Computed values

LAK predicts that Ba2FeNbO6 (space group Fm-3m) (remark: doubtful: it includes the strain energy of another functional's geometry) has an E − E(P4/mmm) of -38.55 meV/atom.

rSCAN gives FeAu (space group Pm-3m, #221) (remark: not the ground state; doubtful: it includes the strain energy of another functional's geometry) an E − E(P4/mmm) of 123.7 meV/atom.

r²SCAN predicts that CaPbSn2O6 (space group Pmm2, #25) has an E − E(P4/mmm) of -18.19 meV/atom.

PBEsol+SOC predicts that ThPb (space group R-3m) has an E − E(P4/mmm) of 114.3 meV/atom.